RP-type layered perovskite Ca4Hf3O10, film orientation: (001), biaxial strain: 0%, SG: P21/c, axes: ideal RP cell, a ≤ b, T: 0 K, single domain, constant strain | PBEsol (remark: not checked against measurements; the Ruddlesden-Popper cell can't hold tilts that may lower it) | lowest principal static dielectric constant: 21.8 | median eigenvalue of the static permittivity tensor εs: 25.8 | max. principal static k-value: 26.1